Simulation summary

With GGA-PBEsol, we obtain for Ba2Ru2AuB2 in I4/mmm a phonon-limited resistivity at 300 K along the best direction of 64.42 μΩ cm, a ratio of the highest to the lowest resistivity by direction of 5.05, a phonon-limited resistivity at 77 K by Ziman's formula of 15.73 μΩ cm, a rise of the phonon-limited resistivity with temperature at 300 K of 0.37 % per K, a Drude lifetime of the electrons at 300 K of 5.4 fs and a plasma energy in PBEsol of 3.20 eV.
With GGA-PBEsol, we obtain for NaAu4Zn2 in I4/mmm a phonon-limited resistivity at 300 K along the best direction of 5.98 μΩ cm, a ratio of the highest to the lowest resistivity by direction of 1.37, a phonon-limited resistivity at 77 K by Ziman's formula of 1.51 μΩ cm, a rise of the phonon-limited resistivity with temperature at 300 K of 0.34 % per K, a Drude lifetime of the electrons at 300 K of 18.5 fs and a plasma energy in PBEsol of 6.02 eV.
Calculations on Os2Au3GaAl2 in P4/mmm with GGA-PBEsol yield a phonon-limited resistivity at 300 K along the best direction of 8.82 μΩ cm, a ratio of the highest to the lowest resistivity by direction of 3.19, a phonon-limited resistivity at 77 K by Ziman's formula of 2.21 μΩ cm, a rise of the phonon-limited resistivity with temperature at 300 K of 0.353 % per K, a Drude lifetime of the electrons at 300 K of 13.5 fs and a plasma energy in PBEsol of 5.63 eV.
Calculations on HfGeTe in P4/nmm, #129 with GGA-PBEsol yield a phonon-limited resistivity at 300 K along the best direction of 17.80 μΩ cm, a ratio of the highest to the lowest resistivity by direction of 5.79 and a resistivity at 300 K of a square wire 8 nm wide of 60.1 μΩ cm.
Calculations on ThOs2 in Fd-3m with GGA-PBEsol yield a phonon-limited resistivity at 300 K along the best direction of 93.46 μΩ cm, a ratio of the highest to the lowest resistivity by direction of 1.00, a phonon-limited resistivity at 77 K by Ziman's formula of 19.29 μΩ cm, a rise of the phonon-limited resistivity with temperature at 300 K of 0.34 % per K, a Drude lifetime of the electrons at 300 K of 6.2 fs and a plasma energy in PBEsol of 2.90 eV.
With r²SCAN, we obtain for SrAcPt2Sb2 in P-3m1, #164 a phonon-limited resistivity at 300 K along the best direction of 16.61 μΩ cm, a ratio of the highest to the lowest resistivity by direction of 83.38, a phonon-limited resistivity at 77 K by Ziman's formula in r2SCAN of 5.18 μΩ cm, a rise of the phonon-limited resistivity with temperature at 300 K in r2SCAN of 0.345 % per K, a Drude lifetime of the electrons at 300 K in r2SCAN of 16.0 fs and a plasma energy in r2SCAN of 3.52 eV.
Calculations on La2IrI in P63/mmc, #194 with GGA-PBEsol yield a phonon-limited resistivity at 300 K along the best direction of 34.85 μΩ cm, a ratio of the highest to the lowest resistivity by direction of 3.97, a phonon-limited resistivity at 77 K by Ziman's formula of 10.03 μΩ cm, a rise of the phonon-limited resistivity with temperature at 300 K of 0.34 % per K, a Drude lifetime of the electrons at 300 K of 21.8 fs and a plasma energy in PBEsol of 2.20 eV.
With GGA-PBEsol, we obtain for K5CdP in P-6m2, #187 a phonon-limited resistivity at 300 K along the best direction of 10.96 μΩ cm, a ratio of the highest to the lowest resistivity by direction of 7.24, a phonon-limited resistivity at 77 K by Ziman's formula of 3.42 μΩ cm, a rise of the phonon-limited resistivity with temperature at 300 K of 0.34 % per K, a Drude lifetime of the electrons at 300 K of 33.7 fs and a plasma energy in PBEsol of 3.08 eV.
Calculations on Sc3Ta2N6 in C2/m with GGA-PBEsol yield a phonon-limited resistivity at 300 K along the best direction of 35.74 μΩ cm, a ratio of the highest to the lowest resistivity by direction of 1.56, a phonon-limited resistivity at 77 K by Ziman's formula of 3.97 μΩ cm, a rise of the phonon-limited resistivity with temperature at 300 K of 0.46 % per K, a Drude lifetime of the electrons at 300 K of 8.4 fs and a plasma energy in PBEsol of 3.55 eV.
With GGA-PBEsol, we obtain for Pt2Zn in I4/mmm, #139 a phonon-limited resistivity at 300 K along the best direction of 3.48 μΩ cm, a ratio of the highest to the lowest resistivity by direction of 1.90, a phonon-limited resistivity at 77 K by Ziman's formula of 0.79 μΩ cm, a rise of the phonon-limited resistivity with temperature at 300 K of 0.349 % per K, a Drude lifetime of the electrons at 300 K of 21.6 fs and a plasma energy in PBEsol of 7.40 eV.
Calculations on YCu2Ge2 in I4/mmm, #139 with GGA-PBEsol yield a phonon-limited resistivity at 300 K along the best direction of 12.06 μΩ cm, a ratio of the highest to the lowest resistivity by direction of 1.04, a phonon-limited resistivity at 77 K by Ziman's formula of 2.09 μΩ cm, a rise of the phonon-limited resistivity with temperature at 300 K of 0.359 % per K, a Drude lifetime of the electrons at 300 K of 16.4 fs and a plasma energy in PBEsol of 4.91 eV.
With GGA-PBEsol, we obtain for Sr2RhH6 in Fm-3m, #225 a phonon-limited resistivity at 300 K along the best direction of 14.00 μΩ cm, a ratio of the highest to the lowest resistivity by direction of 1.00, a phonon-limited resistivity at 77 K by Ziman's formula of 1.85 μΩ cm, a rise of the phonon-limited resistivity with temperature at 300 K of 0.51 % per K, a Drude lifetime of the electrons at 300 K of 43.2 fs and a plasma energy in PBEsol of 2.84 eV.